- Sn2HfGeO8 (Cmmm, orthorhombic): DD-PBE0 calculated E_g 4.0 eV
- AlFeLa2O6 (P4/mmm, tetragonal): LDA calculated E_g 0.0 eV